First-principles data

When VCs2F4(100) surface (I4/mmm, tetragonal) (d_slab = 10.6 Å) is calculated with HSE03 (remark: not the ground state), the highest spin moment of any atom is 2.450 μB.
We ran SOGGA on Nb2TaSi2(101) surface (P4/mbm, tetragonal) (d_slab = 12.3 Å) and found that its computed electronic band gap is 0.0 eV.
When MgCa5(110) surface (P4/mmm, tetragonal) (d_slab = 5.6 Å) is calculated with r2SCAN, the work function is 2.8 eV.
When LaY5As6 (C2/m) is calculated with N12, the density of states within about 0.4 eV of the Fermi energy is 0.135 states/eV per atom.
We ran HSE06 on Al8GaB15P24 (P3m1) and found that its a-axis lattice constant is 6.827 Å and its unit-cell parameter c is 17.44 Å.
When neutral H_i in ordered LaIr2Sn1.5Ge0.5 (P-4m2, tetragonal) (30-atom simulation cell, with respect to the elemental phases) is calculated with HSE06 (remark: doubtful: it includes the strain energy of another functional's geometry), the formation enthalpy is -0.2 eV.
When Pb_Bi in Bi2LaO4I (P4/mmm, tetragonal) (site fraction 1/8) is calculated with PBEsol (remark: doubtful), the total spin moment per cell is 0.492 μB and the highest spin moment of any atom is 0.040 μB.
When AlCu5Pt6 (Cmmm, orthorhombic) is calculated with LDA, the density of states within about 0.4 eV of the Fermi energy is 0.621 states/eV per atom.